Compound, Space group, Functional, Remark, Mean atomic volume [Å³/atom]
MgHgSe2, C2/c, PET-OMat-S (machine-learned potential), doubtful: it relaxed to a cell whose proportions differ from the given one's by over 8%, 27.7
CaP, "P-62m, hexagonal", r²SCAN+D4, -, 24.0